adsorbate-free Mo (110) facet, reacted SiF4 (split into F3Si (on Mo) and F (on Mo)), adsorbed at a surface density of 0.89 × 10¹⁴ per cm² by r2SCAN on r2SCAN+rVV10 geometries (remark: other products may be lower) => work function of the adsorbate-covered surface 5.01 eV
O(2×2)/Ru(0001) surface with hcp-site O at 1/4 ML coverage, intact adsorbed TaCl5, adsorbed at a surface density of 0.99 × 10¹⁴ per cm² by r2SCAN on r2SCAN+rVV10 geometries => work function of the adsorbate-covered surface 5.73 eV